crystal & case & method & remark & ⁸⁹Y Fermi contact coupling a$_{iso}$ [MHz] & anisotropic ⁸⁹Y hyperfine parameter b (A∥ = a + 2b) [MHz] \\
\hline
bixbyite yttrium oxide & F substituting for O neighboring Ge substituting for Y (F$_{\mathrm{O}}$–Ge$_{\mathrm{Y}}$), charge -1, spin 1/2, on the Y site with 6 O at a mean 2.28 Å, about C1 symmetry, nucleus: Y with 6 O at 2.28 to 2.32 Å, 3.29 Å from the atom with the most spin & DD-PBE0 on HSE06 geometries & the isotropic part lacks core polarization & 0.10 & -0.78 \\